Calculated properties

According to hybrid DFT (HSE06), LiZn5Ga4 (R-3m, #166) (remark: doubtful: it includes the strain energy of another functional's geometry) has an E_form of 0.03 eV/atom.

At the rVV10 level, In2AsP (P4/mmm) shows a theoretical E_g of 0.00 eV.